diamond (carbon), Ga substitutional, charge +1, spin 1, about C3v symmetry, nucleus: C with 3 C at 1.49 to 1.51 Å and 1 Ga at 1.82 Å, with the most spin, mean of 3 alike | HSE (remark: probably depends on the cell's size) | ¹³C Fermi contact term a 14.0 MHz | ¹³C anisotropic hyperfine parameter b (A∥ = a + 2b) 14.9 MHz | spin density integrated over the atom's Voronoi cell 0.245 electrons | s-projected spin magnetization within the atom's PAW sphere 0.009 electrons | PAW-sphere p spin population of the atom 0.166 electrons
4H-SiC (space group P63mc), Ga on Si's site next to vanadium (V, which isn't a vacancy) on Si's site, 4H polytype, charge -1, spin 1/2, on the hexagonal site of Si and the quasi-cubic site of Si, about Cs symmetry, nucleus: C with 3 Si at 1.86 to 1.88 Å and 1 V at 1.98 Å, 1.98 Å from the atom with the most spin | DD-PBE0 on HSE06 geometries | ¹³C Fermi contact term a -16.6 MHz | ¹³C anisotropic hyperfine parameter b (A∥ = a + 2b) -0.91 MHz | spin density integrated over the atom's Voronoi cell -0.007 electrons